W(110) (clean surface), reaction [C8H17S]* + MoCl5 → Cl* + [C8H17S]MoCl4 at a full inhibitor layer of 1-octanethiol (bound by OctSH → C8H17S* + ½ H2; 6.1 per nm²), 1.48 nm² slab cell, gas phase at 10 Pa by transition-state theory on rev-vdW-DF2//r2SCAN+rVV10 (remark: not checked against measurements; a higher saddle may lie on the way; from a constrained structure, not a true saddle; the adsorbed precursor is ionized, so this holds only at about one per cell; the top may be a constrained point on the way into the layer; with estimated vibrations) => activation energy for reaction out of the adsorbed state from the Arrhenius equation at 400 °C 3.22 eV, log10(k/s⁻¹) from the adsorbed state at 400 °C -12.7